Calculated properties

PBEsol ΔSCF on HSE06 geometries predicts that a C atom (bonded to 1 H at 1.09 Å and 3 C at 1.64 Å; 0.9 Å into the 4H-SiC from the interface at the Si face (0001) of 4H-SiC) in a stack of model 4 of a 4H-SiC slab with SiO2-covered polar surfaces (remark: atoms' shifts narrowly missed their lab check; one small model of the interface) has a core-level C 1s binding-energy shift (relative to the mean line inside the 4H-SiC) of 2.57 eV, an initial-state part of the C 1s shift (relative to the mean line inside the 4H-SiC) of 2.16 eV and a final-state (screening) part of the C 1s shift (relative to the mean line inside the 4H-SiC) of 0.41 eV.

B2GP-PLYP-D3(BJ)//ωB97X-D3(BJ) predicts that the gas-phase dissociative ionization e⁻ + GaH2Et → GaH2⁺ + C2H5 + 2 e⁻ (remark: not checked against measurements) has a thermochemical threshold energy at 0 K of 9.94 eV.

harmonic transition-state theory on RPBE//rev-vdW-DF2 gives the reaction BF3* → BF2* + F* on Ir(211) (remark: the reactant is unbound in this method, so this means little) a log10 of the forward rate constant in s⁻¹ (200 °C) of 6.4, a log10 of the forward rate constant in s⁻¹ (300 °C) of 7.3 and a log10 of the forward rate constant in s⁻¹ (400 °C) of 8.0.

ωB97M-V//ωB97X-D3(BJ) predicts that GeHFCl⁺ formation from gaseous GeH2FCl⁺ by neutral loss of H (remark: not checked against measurements) has a dissociation energy at 0 K of 0.47 eV.

scalar-relativistic r²SCAN gives an isolated pair of neutral Ti and La atoms (lowest electronic state found, the interaction energy over the bare nuclei's repulsion) (remark: not checked against measurements; r2SCAN's free Ti atom has a configuration that isn't the lowest in CCSD(T); r2SCAN's free La atom has a configuration that isn't the lowest in CCSD(T)) a screening function (1.6 Å apart) of 0.000890, a screening function (1.8 Å apart) of 0.000217, a screening function (2 Å apart) of -8.52e-05 and a screening function (2.2 Å apart) of -0.000207.

rev-vdW-DF2//r²SCAN+rVV10 gives the reaction Co(HCOO)2* → Co vacancy + Co(HCOO)2(g) at a top Co atom (originally bonded to 5 Cl) on CoCl2(10-14) (1.49 nm² cell) (remark: not checked against measurements) a desorption energy of the etch product of 2.00 eV.

optB88-vdW//rev-vdW-DF2 gives the reaction Ni(Me-amd)* + O* → Ni(CH3NC(CH3)NCH2)* + OH* on Ni(111) (Me-amd: N,N'-dimethylacetamidinate) (remark: this method puts whole depositions too far uphill) a reaction energy (each species adsorbed separately) of 0.16 eV.

HSE06-D3//r²SCAN+rVV10 gives MeSO3H adsorbed on amorphous SiO2 with 2.1 OSiMe3 and 2.1 OH per nm² (coverage 0.69 per nm², intact) (remark: not checked against measurements; distant slab atoms move, so it may depend on the cell's size; one small patch, and a learned potential made the glass; the surface is metastable, as it has a lower form) an adsorption energy (negative if bound) of -1.00 eV.

HSE06 on r²SCAN geometries gives an In atom (bonded to 5 O and 1 H; to 5 O without the defect; 2.10 Å from the defect) at an O vacancy holding two H (charge 0; as two H on metals; the missing O was bonded to 3 In and 1 Zn; nearest metals In at 2.1 Å, In at 2.1 Å, In at 2.1 Å, In at 3.3 Å and In at 3.8 Å) in a-InGaZnO (In:Ga:Zn = 4:1:1) (remark: such values missed their lab check, which had only other elements; a learned potential made the glass; includes a lasting rearrangement of the glass) a quadrupole coupling C_Q of ¹¹⁵In of -127 MHz.

CCSD(T)//ωB97X-D3(BJ) predicts that the gas-phase dipolar dissociation e⁻ + Hf(SH) → Hf⁺ + SH⁻ + e⁻ (remark: not checked against measurements; an atom's spin-orbit lowering may be too small; the neutral has a lower form) has a thermochemical threshold energy at 0 K of 7.99 eV.

rev-vdW-DF2 gives CH3C(C)CHC(C)CH3 adsorbed on Ru(0001) precovered with 2.0 CN per nm² (1.02 nm² cell) a net Bader charge on the adsorbate of -0.88 e, a work function change on adsorption of -0.87 eV and a highest harmonic wavenumber of the adsorbate of 3031 cm-1.

HSE06 on r²SCAN geometries gives an O atom (bonded to 1 In, 2 Ga and 1 Zn; 3.14 Å from the defect) at an O vacancy (charge 0; the missing O was bonded to 1 In, 1 Ga and 1 Zn; nearest metals Zn at 1.7 Å, Ga at 1.7 Å, In at 2.5 Å, Ga at 2.6 Å and In at 2.9 Å) in amorphous InGaZnO4 (a-InGaZnO4) (remark: such values missed their lab check; a learned potential made the glass; includes a lasting rearrangement of the glass) a quadrupole coupling C_Q of ¹⁷O of 3.25 MHz.